With r2SCAN-L, we obtain for a (110) surface slab of PtSi (thickness ≈ 8 Å, Ge substituted for the outermost Si) an electron work function of 4.64 eV.
With HISS+SOC, we obtain for the (11-20) facet of trigonal HgZn2S2Se (P3m1) (film thickness 7.9 Å) a calculated minimum direct band gap of 2.826 eV.
Calculations on the Bi_Sn defect in 2H-SnS2 (P-3m1) (on 1 of 9 sublattice sites) with r2SCAN+D3(BJ) (remark: doubtful) yield a net μ_spin per cell of 0.924 Bohr magnetons.
With r2SCAN+D3(BJ), we obtain for tetragonal Cs2ReFBr5 (I4mm) (remark: not the ground state) a net magnetization of 0.33 μ_B/atom.
With PBEsol, we obtain for the Sb_Mo defect (site 1 of 3) in rhombohedral WMo5N6 (R32) (on 1 of 20 sublattice sites) an energy of substitution of 3.92 eV.
With PBEsol, we obtain for orthorhombic ZrCr5MoP4 (Amm2) a formation energy per atom of -0.66 eV/atom.
Calculations on orthorhombic Rb2AgVSe4 (Fddd) with rMS-RPBEl yield a calculated width of the largest electronic gap close to EF of 1.310 eV and a calculated HOMO-LUMO gap of 1.310 eV.
With PBEsol, we obtain for the (010) facet of orthorhombic AuGaSe2 (Pna2_1) (film thickness 4.3 Å) a surface energy per unit area of 0.02 J m⁻².
Calculations on the neutral Sb_Ga defect (site 4 of 5) in monoclinic Ga5P4Sb (Cm) (30-atom simulation cell, with respect to the elemental phases) with HSE06 (remark: doubtful: it includes the strain energy of another functional's geometry) yield a formation enthalpy of 3.04 eV.
Calculations on Te substituting for S in a sheet of TiS2 (1 in 24) with PBEsol (remark: doubtful) yield an electron work function of 5.64 eV.
Calculations on the neutral Vac_Sc defect (8-fold site) in tetragonal Sc4PdAg3 (P4/mmm) (32-atom host supercell) with MS-B86bl yield a density of states within about 0.4 eV of the Fermi energy of 0.777 states/eV per atom.
With HSEsol, we obtain for monoclinic Ni5Pt3Pd6Al2 (C2) (remark: doubtful: it includes the strain energy of another functional's geometry) an E_mix (ref. Pt4Pd3Al and Ni4Pd3Al, both I4/mmm) of -85.00 meV/atom.
With PET-OMat-S (machine-learned potential), we obtain for the (110) facet of tetragonal PtAg3Zn4 (P4/mmm) (film thickness 4.1 Å) a surface energy per unit area of 0.92 J m⁻².
With r2SCAN+rVV10, we obtain for the (100) facet of orthorhombic CrRh (Cmmm) (film thickness 8.6 Å) a surface energy per unit area of 3.35 J m⁻².
Calculations on the (010) surface of CaZnAs (C2/m) (6.3 Å film) with PBEsol yield a surface energy per unit area of 0.72 J m⁻².
Calculations on the Ga_Si defect (next to 2 Hf, 2 Mo and 2 Pt) in monoclinic HfMoPt4Si6 (Pm) (on 1 of 12 sublattice sites) with rev-vdW-DF2 (remark: doubtful: it includes the strain energy of another functional's geometry) yield an energy of substitution of 0.59 eV.